Calculated properties

Mo(110) with an adatom, added Mo atom (originally bonded to 4 Mo) carrying 4 CO, cell area 1.75 nm² by r2SCAN+rVV10 (remark: a state may be metastable) -> QTAIM charge of the Mo atom 1.34 e, combined Bader charge of the ligands -4.18 e, outward shift of the Mo atom 0.50 Å, number of surface atoms still bonded to the Mo atom 0.0